Simulation summary

rev-vdW-DF2 gives the decomposition of chemisorbed or physisorbed Al(C2H5)2F to surface-bound Al(C2H5)2 and F on Al/Ru-terminated RuAl(110) a stretched Al-F bond length in the TS geometry (bond breaking) of 2.88 Å, a magnitude of the imaginary frequency at the transition state in the rigid-slab approximation of 56 cm⁻¹, a net atomic Bader charges summed over the adsorbate in the transition state of -0.07 e and a ZPE correction to the forward barrier of -0.02 eV.
RPBE at r2SCAN's lattice gives a boron–oxygen defect pair (BSi–ON) in sinoite (disilicon dinitride oxide) (charge 0, C1 symmetry, local vibrational mode: the 2nd highest of 2, in a phonon gap) (remark: its lab check passed, but had no case like this; may lie within the host's longitudinal optical band) a harmonic vibrational frequency of 799 cm⁻¹.
PBEsol on HSE06 geometries gives technetium at the zirconium position (TcZr) in monoclinic zirconium dioxide (charge 0, spin 3/2, about C1 symmetry, nucleus: O with 1 Tc at 2.02 Å and 2 Zr at 2.12 to 2.18 Å, 2.02 Å from the atom with the most spin) an isotropic hyperfine parameter a for ¹⁷O of 0.90 MHz, an anisotropic part b of the ¹⁷O hyperfine interaction (A∥ = a_iso + 2b) of 2.80 MHz, an electric quadrupole interaction constant eQV_zz/h of O-17 of -3.38 MHz and an atomic spin population (Voronoi partitioning) of 0.110 electrons.
r2SCAN ΔSCF on HSE06 geometries predicts that a Si atom (bonded to 3 O at 1.61 to 1.65 Å and 1 Si at 2.58 Å; 1.4 Å from the defect's centre; 3.4 Å into the amorphous SiO2 from the interface) at an O vacancy (charge 0; 3.1 Å into the amorphous SiO2 from the interface) in a stack of a-ZrO2/a-SiO2 stack (remark: atoms' shifts narrowly missed their lab check; one small model of the interface; the frozen core made Si's shifts 12% too large in test molecules) has a ΔE_B(Si 2p) referenced to the average line position inside the a-SiO2 layer without the defect of -0.45 eV.
r2SCAN ΔSCF on r2SCAN+rVV10 geometries predicts that a C atom (in C4H8O; bonded to H, O and C, and to O of the surface) of reacted butanal (turned into C4H9O2 (with OH from the slab, on Ti)) on hydroxylated (001) face of anatase-phase TiO2 bearing 4.7 terminal OH groups per square nanometer (θ = 0.78 nm⁻²) (remark: not checked against measurements; the real surface's full reconstruction is left out; other products may be lower) has a core-level C 1s binding-energy shift (relative to C bonded to H, O and C in gaseous butanal) of -0.40 eV, an initial-state part of the C 1s shift (relative to C bonded to H, O and C in gaseous butanal) of 1.36 eV and a final-state (screening) part of the C 1s shift (relative to C bonded to H, O and C in gaseous butanal) of -1.76 eV.
r2SCAN molecular dynamics gives one impact of a neutral 25 eV Ar atom on initially bare monoclinic HfO2(-111), after adding 10.7 HF per nm² (normal impact, in-plane distance from the aim point 1.26 Å for H (depth 0.3 Å) and 1.79 Å for F (depth 0.2 Å), sample at 0 K, depths referenced to the topmost host atom, negative outward) (remark: one trajectory, not a mean) a projectile depth position (t = 35.8 fs) of 0.88 Å, a projectile depth position (t = 44.8 fs) of 1.32 Å, a projectile depth position (t = 84.7 fs) of 0.97 Å, a projectile depth position (t = 118.7 fs) of -0.19 Å, a projectile depth position (t = 134.4 fs) of -0.75 Å and a projectile depth position (t = 166.2 fs) of -1.89 Å.
r2SCAN+rVV10 predicts that the band of the rock of CH3 bonded to C (the lower in wavenumber of 2 such; 2 modes per cell) at the reacting site after the step Si-H* + Hf(MeCp)2Me(OMe) → Si-Hf(MeCp)2(OMe)* + CH4 on hydrogen-terminated silicon (100)-(2×1) with one hydrogen atom at each end of every dimer (computational cell 1.2 nm² in area) (remark: the product may have lower forms) has a contribution of the assigned motion to the band of 65 %.
LAK ΔSCF on r2SCAN geometries predicts that an O atom (neighbours Ga at 1.76 Å (which has 3 O), In at 2.06 Å (6 O), Zn at 2.17 Å (5 O); 3.11 Å from the defect) at an O vacancy (charge +2; the missing O was bonded to 2 In and 2 Ga; nearest metals Ga at 2.4 Å, In at 2.5 Å, Ga at 2.6 Å, In at 2.9 Å and In at 3.6 Å) in amorphous In-Ga-Zn oxide (In:Ga:Zn = 2:3:1) (remark: not checked against measurements; a learned potential made the glass; without the cell's charged background, about 0.2 eV higher per unit of positive charge) has a ΔE_B(O 1s) with respect to the pristine-film O average of 0.11 eV.
HSE06 predicts that a calcium–fluorine defect pair (CaY–FO) in bixbyite yttria (charge -1, spin 1/2, on the Y site with 6 O at a mean 2.28 Å, about C1 symmetry, nucleus: Y with 6 O at 2.27 to 2.34 Å, 3.83 Å from the atom with the most spin) (remark: hardly checked against measurements for such a metal; the orbital term is left out, and may be large; the isotropic part lacks core polarization) has an A_iso(⁸⁹Y) of -25.5 MHz and an axial component b of the ⁸⁹Y hyperfine tensor (where A∥ = a + 2b) of -1.37 MHz.
HSE06 ΔSCF on r2SCAN geometries gives a Ga atom (with a share of the trapped electrons; neighbours O at 1.85, 1.95 and 1.98 Å; nearest metal In at 2.66 Å; 2.41 Å from the defect) at interstitial H (charge -1; as a hydroxyl; nearest metals Zn at 2.4 Å, Ga at 2.4 Å, In at 2.6 Å, In at 2.8 Å and Zn at 3.0 Å) in a-InGaZnO (In:Ga:Zn = 2:1:3) (remark: not checked against measurements; a learned potential made the glass; metals trap two of the electrons, and in HSE06 such forms are almost never as stable as charge +1; without the cell's charged background, about 0.2 eV higher per unit of positive charge) a ΔE_B(Ga 2p) with respect to the pristine-film Ga average of -0.35 eV.
PBEsol with a finer k-mesh on r2SCAN+rVV10 geometries gives a shorted capacitor of polar (Pca21) Hf0.5Zr0.5O2 (001) between Ti-ended TiN(111) electrodes (8 cation planes thick, ordered alloy, rock-salt TiN strained to fit the film, abrupt single-domain model, polarization counted from cubic fluorite, with Nb in place of the metal of the electrode's first plane at its top interface, polarized toward the top interface) (remark: the same calculation in HSE06 missed its lab check) an electron barrier height for polarization directed away from the interface of 0.83 eV, an electron barrier Φ_e at the interface with positive bound polarization charge of 1.60 eV, a p-type SBH (polarization away from the interface) of 3.23 eV and a hole SBH at the interface on the head side of the polarization vector of 2.46 eV.
HSE06 predicts that a vacancy of Zn next to a vacancy of Zn in ZnTe in F-43m (in its lowest form at each charge) (remark: the pair may not be bound; not checked against measurements) has a (-2/-3) charge transition level above the VBM at -1.5% hydrostatic volume change of 1.156 eV, a (-2/-3) charge transition level above the VBM at +1.5% hydrostatic volume change of 1.238 eV, a (-2/-3) transition level above the valence band maximum under -2% biaxial (001) in-plane strain, for the lowest-energy orientation of 1.162 eV, a (-2/-3) transition level above the valence band maximum under +2% biaxial (001) in-plane strain, for the lowest-energy orientation of 1.187 eV, a thermodynamic transition level (-2/-3) relative to the valence band maximum, uniaxial stress along [110] giving -1% strain, energetically preferred orientation of 1.167 eV and a thermodynamic transition level (-2/-3) relative to the valence band maximum, uniaxial stress along [110] giving +1% strain, energetically preferred orientation of 1.194 eV.
rev-vdW-DF2 predicts that an ordered monolayer of the carboxylic acid C11H5F17O2 (R-COOH → RCOO* + ½ H2, R = 1H,1H,2H,2H-perfluorodecyl) on pristine Co(0001) (surface density 3.17 molecules per nm², 1 in each cell) (remark: not checked against measurements; uncertain by about 0.2 μB) has a change in slab spin moment due to the molecular overlayer (ferromagnetic state) of -0.1 μB per molecule.
rev-vdW-DF2//r2SCAN+rVV10 predicts that the removal of one surface atom as Ge(g) on clean p(2×2)-reconstructed Ge(100) surface with asymmetric (buckled) dimers after uptake of 12.5 S atoms/nm² (periodic surface cell, 1.28 nm² in area) (remark: not checked against measurements; a rebuilt layer, which a real surface needn't reach; an upper bound) has a lowest removal energy found among the sites, with any ligands supplied by the surface of 4.79 eV.
ωB97M-V/SMD//B3LYP-D4 with no outer waters predicts that the aqueous conversion of [Sn(C3H3O4)(H2O)3]⁺ (distorted seesaw, singlet, ligand bound by 1 carboxyl O, protonated at carboxyl O) to [Sn(C3H3O4)(H2O)4]⁺ (square pyramidal, singlet, ligand bound by 1 carboxyl O, protonated at carboxyl O) (balanced by liquid water; ligand, in any protonation state: malonate) (remark: not checked against measurements) has a ΔG° at 25 °C of 4.2 kJ mol⁻¹.
r2SCAN predicts that a Ga atom (bonded to 4 O; 2.38 Å from the defect) at interstitial H (charge +1; as a hydroxyl; nearest metals Zn at 2.3 Å, Ga at 2.4 Å, Zn at 2.5 Å, Ga at 2.7 Å and Ga at 3.2 Å) in amorphous Ga-Zn oxide (Ga:Zn = 2:1) (remark: such values missed their lab check; a learned potential made the glass; includes a lasting rearrangement of the glass) has a ⁷¹Ga quadrupolar coupling constant C_Q of 12.8 MHz and an asymmetry parameter of the nuclear quadrupole interaction of 0.61.
HSE06 predicts that N on O's site in HfZrO4 in Pc (on the O site with 2 Hf + 1 Zr neighbours at a mean 2.11 Å, net spin 1 μB at charge +2 and 0 μB at charge +1, in a metastable form at charge +1) (remark: the host also self-traps holes; such values missed their lab check) has a spectral width of the emission at T = 0 K (h⁺ capture, initial q = +1) of 0.55 eV.
PBEsol ΔSCF on r2SCAN+rVV10 geometries gives a B atom (in BCl; bonded to Cl, and to 4 Ta of the surface) of reacted BCl3 (split into BCl (on Ta) and 2 × Cl (on Ta)) on pristine Ta(110) (θ = 0.81 nm⁻²) (remark: its lab check passed, but had no case like this; other products may be lower) a B 1s binding energy (referenced to the Fermi level, calibrated to one measured line) of 188.52 eV.
r2SCAN gives an aluminum–lithium defect pair (AlZn–LiZn) in zincite (zinc oxide) (charge 0, Cs symmetry, local vibrational mode: the 10th highest of 10, in a phonon gap) a fraction of the mode's kinetic energy localized on the defect's Al atom of 0.29, a proportion of the vibrational mode's kinetic energy carried by an O neighbour 1.80 Å away from the Al of the defect (greater share of 2 such neighbours) of 0.11, a fraction of the mode's kinetic energy on one O atom 1.79 Å from the defect Al atom of 0.11, a KE(O)/KE(mode) for O at 1.80 Å from defect Al (lower ratio of 2 such atoms) of 0.10, a fraction of the mode's kinetic energy on one O atom 1.76 Å from the defect Al atom of 0.05 and an angle between the c axis and the displacement of the defect Al atom of 55 degrees.
PBEsol on HSE06 geometries gives a hafnium–lithium defect pair (Hf_Si–Li_i) in low quartz (silica) (charge 0, spin 1/2, about C2 symmetry, nucleus: Li with 4 O at 1.82 to 1.98 Å and 1 Si at 2.57 Å, part of the defect, 2.9 Å from the atom with the most spin) (remark: this charge is never the stable one) a ⁷Li Fermi contact coupling A_iso of 12.4 MHz, a ⁷Li dipolar hyperfine coupling T (A∥ = a_iso + 2T) of 0.55 MHz, a quadrupole coupling constant χ(⁷Li) of -0.14 MHz and an atomic spin population (Voronoi partitioning) of 0.010 electrons.
r2SCAN+rVV10 gives the reaction Si-H + NH3 → Si-NH2 + H2 of one molecule with one Si-H bond in a-Si:H with C_H = 10 at.% (simulation cell: H12Si108) (lowest obtained in a survey of bonds of the same type) (remark: this method missed its lab check on reaction energies; a learned potential made the glass; some cells of the glass have a lower form) a reaction energy E_rxn (w.r.t. the isolated molecule and bare glass, by-product outgassed, negative if downhill) of -0.52 eV.
ωB97M-V/SMD//B3LYP-D4 with no outer waters gives the aqueous [Ca(C2H5O7P2)(H2O)6]⁻ ion (distorted capped trigonal prismatic, singlet, ligand bound by 1 phosphoryl O, protonated at alcohol O and phosphoryl O; ligand, in any protonation state: 1-hydroxyethane-1,1-diphosphonate) a Wiberg index for Ca bonding to the phosphoryl O of the ligand of 0.09, a lowest Ca–H2O bond order (Wiberg) of 0.05 and a highest Wiberg bond index (WBI) between Ca and a coordinated water molecule of 0.06.
HSE06 gives C on S's site next to C on S's site in 2H-MoS2 in P63/mmc (2H polytype, at the measured lattice, charge 0, D3h symmetry, local vibrational mode: the highest of 5, shared by the defect's C and C) a harmonic vibrational frequency of 731 cm⁻¹.
PBE0-D3(BJ)//ωB97X-D3(BJ) predicts that the gas-phase dissociative electron attachment e⁻ + IrCp(vtms)(CO) → Ir(vtms)(CO) + Cp⁻ (vtms: vinyltrimethylsilane) (remark: not checked against measurements) has a 0 K thermochemical limit for the reaction of 2.34 eV.
r2SCAN predicts that an O atom (bonded to 4 In; 2.79 Å from the defect) at an O vacancy holding two H (charge +2; as one H on metal and a hydroxyl; the missing O was bonded to 4 In; nearest metals In at 2.1 Å, In at 2.3 Å, In at 2.3 Å, In at 2.7 Å and Zn at 3.7 Å) in a-InZnO (In:Zn = 2:1) (remark: not checked against measurements; a learned potential made the glass; without the cell's charged background, about 0.2 eV higher per unit of positive charge; with the core hole its sign may differ) has an O 1s BE shift (initial state only) vs. mean O BE of the defect-free film of -0.14 eV and a ΔE_B(O 1s, initial state) with respect to the same site in the defect-free cell of 0.09 eV.
optB88-vdW//rev-vdW-DF2 predicts that the reaction Pt(acac)2(g) → Pt(s) + 3 C2H2(g) + 4 CO(g) + 4 H2(g) (acac: acetylacetonate) (remark: this method missed its lab check, putting depositions too far uphill) has a reaction energy (electronic) of 11.91 eV, a Δ_rG at 200 °C, p_i = 1 bar for every gas of 3.43 eV, a Δ_rG at 300 °C, p_i = 1 bar for every gas of 1.95 eV and a Δ_rG at 400 °C, p_i = 1 bar for every gas of 0.48 eV.
PBE0-D3(BJ) on r2SCAN+rVV10 geometries gives one H2 molecule in a-MgAl2O4 (site of lowest insertion energy in one supercell, nearest atom of the unperturbed glass 2.65 Å from its center, tightest contact H–O 2.46 Å) (remark: not checked against measurements; a learned potential made the glass) a solution energy E_sol (gas-phase reference, negative = bound) of -0.08 eV.
RPBE predicts that an ordered substitutional alloy with S occupying 1/16 of the Ru sites in ruthenium in P6_3/mmc (neutral Ru15S cell of symmetry Pm, in tension along [0001], other stresses relaxed) (remark: the cell distorts with no load, and only one orientation of that was followed) has a true stress σ at a tensile strain of 10.6% of 25.9 GPa, a true stress σ at a tensile strain of 11.2% of 25.0 GPa and a true stress σ at a tensile strain of 12.5% of 22.4 GPa.
HISS gives interstitial H near the interface of HfO2/SiO2 on Si(001) (1.3 Å into the amorphous SiO2 from interface 1, the upper (001) face of Si against SiO2, bonded to 1 Si at charge +1, bonded to 1 Si at charge -1) (remark: one site in one model; its rebonding leaves an atom further out short of a bond; not converged with the cell's size; the same calculation in HSE06 missed its lab check) a +1/-1 CTL with respect to the VBM of Si of 0.36 eV.
PBEsol predicts that wurtzite Zn0.67Mg0.33O with Na on 8.33% of the cation sites and compensating vacancies on 4.17% of the O sites (stress-free, one quasi-random Zn28Mg16Na4O46 cell, single domain) (remark: not checked against measurements) has a stiffness coefficient C11 of 158 GPa, a stiffness coefficient C12 of 92 GPa, a stiffness coefficient C13 of 80 GPa, a stiffness coefficient C33 of 146 GPa and a stiffness coefficient C44 of 34 GPa.
ωB97M-V/C-PCM//B3LYP-D4 predicts that the aqueous cleavage of the In-O bond of In(OH)2(H2O)-OSn(OH)3 (a cluster model of an oxide of In, Ga, Zn or Sn, such as IGZO or ITO) by F⁻ (3 additional explicit water molecules, 1 M etchant, pathway in which the metal first binds the incoming group) (remark: this method missed its lab check; includes the metal's uptake of water; the metal may hold too few waters; forms with a further bridge, which can be much lower, were left out) has a ΔG of the intermediate vs. separated reactants (bond intact, new ligand other than H2O on the metal, 25 °C) of -130.9 kJ mol⁻¹.
RPBE//r2SCAN+rVV10 predicts that the reaction O-H* + TaCl5 → O-TaCl4* + HCl (first ligand exchange) on hydroxylated hexagonal La2O3(0001), with 10.0 OH per nm² (1.20 nm² cell) (remark: r2SCAN+rVV10 missed its lab check on barriers; a higher saddle may lie on the way; the saddle covers only a later part of the step; the saddle may be that of another motion) has a transition-state energy relative to the separated reactants of -1.18 eV.